With optB88-vdW//rev-vdW-DF2, we obtain for the reaction Ti(Cp)* → Ti(cyclo[CCHCHCHCH])* + H* on Si-terminated C49-TiSi2(021) (axes a < c < b) (remark: the same calculation in rev-vdW-DF2 missed its lab check) an activation energy from the adsorbed reactant of 2.15 eV.

Calculations on the step c-[CH2CH2CH2CH2CH](ad) → c-[CH2CH2CH2CHCH](ad) + H(ad) on the Si-terminated (011) facet of MnP-structured RhSi (b < a < c) with rev-vdW-DF2 (remark: this method missed its lab check) yield an activation energy from the adsorbed reactant of 1.17 eV.

With rev-vdW-DF2, we obtain for the surface reaction POF3_ads → PF3_ads + O_ads on single-crystal Ir(111) (remark: this method missed its lab check) an activation energy from the adsorbed reactant of 0.02 eV and a transition-state energy relative to the gas-phase reactant of -0.40 eV.

Calculations on the reaction Ru(C2H5)Cp(CO)2* → Ru(C2H4)Cp(CO)2* + H* on Ru(0001) precovered with 5.0 O per nm² (1.59 nm² surface supercell) with r2SCAN+rVV10//rev-vdW-DF2 (remark: the same calculation in rev-vdW-DF2 missed its lab check on clean surfaces' barriers) yield an activation energy from the adsorbed reactant of 0.80 eV, a transition-state energy relative to the gas-phase reactant of -1.80 eV and a change in transition-state energy from the clean surface, with both energies relative to the gas of 0.80 eV.

Calculations on CH3N* dissociation to CH2N* + H* over the Ru/Si-terminated CsCl-type RuSi(110) slab with rev-vdW-DF2 (remark: this method missed its lab check) yield an activation energy from the adsorbed reactant of 0.86 eV.

With r2SCAN+rVV10//rev-vdW-DF2, we obtain for the reaction Mo(PF3)3* → Mo(PF3)2* + PF3* on Mo(110) (remark: the same calculation in rev-vdW-DF2 missed its lab check; the saddle is mainly another motion than the bond's breaking) an activation energy from the adsorbed reactant of 0.50 eV.

With r2SCAN+rVV10//rev-vdW-DF2, we obtain for the reaction SiCl2N(C(CH3)(NCH3))(CH3)* → Me-amd* + SiCl2* on Ni/Si-terminated NiSi(111) (Me-amd: N,N'-dimethylacetamidinate) (remark: the same calculation in rev-vdW-DF2 missed its lab check) an activation energy from the adsorbed reactant of 0.70 eV.

Calculations on AlH3(ads) → AlH2(ads) + H(ads) on Al-terminated Al3Ti(110) with rev-vdW-DF2 (remark: this method missed its lab check) yield an activation energy from the adsorbed reactant of 0.29 eV and a transition-state energy relative to the gas-phase reactant of -1.65 eV.

With r2SCAN+rVV10//rev-vdW-DF2, we obtain for the reaction MoN* → Mo* + N* on Mo/N-terminated β-Mo2N(001) (remark: the same calculation in rev-vdW-DF2 missed its lab check; the saddle has no imaginary mode on a rigid slab; the barrier may be too low, as DFT didn't follow the whole path) an activation energy from the adsorbed reactant of 1.03 eV.

With optB88-vdW//rev-vdW-DF2, we obtain for the surface reaction Rh(hfac)(CO)(ads) → Rh(CO)(ads) + hfac(ads) on Rh(211) (hfac: hexafluoroacetylacetonate) (remark: the same calculation in rev-vdW-DF2 missed its lab check) an activation energy from the adsorbed reactant of 0.84 eV.

Calculations on the dissociation step *CH2CNCH2 → *CH2CN + *CH2 on the (111) facet of Cu with optB88-vdW//rev-vdW-DF2 (remark: the same calculation in rev-vdW-DF2 missed its lab check) yield an activation energy from the adsorbed reactant of 1.38 eV.

With optB88-vdW//rev-vdW-DF2, we obtain for the elementary step *SiCl2N(C(CH3)(NCH3))(CH3) → *SiClN(C(CH3)(NCH3))(CH3) + *Cl over CoSi2(111) (Si-terminated) (remark: the same calculation in rev-vdW-DF2 missed its lab check) an activation energy from the adsorbed reactant of 0.63 eV.

Calculations on the reaction C5H6* → C5H5* + H* on the Si-terminated Mo3Si(110) surface with r2SCAN+rVV10//rev-vdW-DF2 (remark: the same calculation in rev-vdW-DF2 missed its lab check) yield an activation energy from the adsorbed reactant of 0.89 eV and a transition-state energy relative to the gas-phase reactant of -0.52 eV.

Calculations on the reaction Co(CH2CHCH2)(CO)* → Co(CO)* + CH2CHCH2* on Al/Co-terminated CoAl(110) with rev-vdW-DF2 (remark: this method missed its lab check; a structure isn't fully relaxed) yield an activation energy from the adsorbed reactant of 0.85 eV.

Calculations on the reaction Sc(Me-amd)3* → Sc(Me-amd)2* + Me-amd* on Al/Sc-terminated Al3Sc(111) (Me-amd: N,N'-dimethylacetamidinate) with r2SCAN+rVV10//rev-vdW-DF2 (remark: the same calculation in rev-vdW-DF2 missed its lab check) yield an activation energy from the adsorbed reactant of 0.21 eV and a transition-state energy relative to the gas-phase reactant of -2.53 eV.

Calculations on the surface reaction CHCHCHCHCH_ads → CHCHCHCHC_ads + H_ads on single-crystal W(110) with rev-vdW-DF2 (remark: this method missed its lab check) yield an activation energy from the adsorbed reactant of 0.38 eV.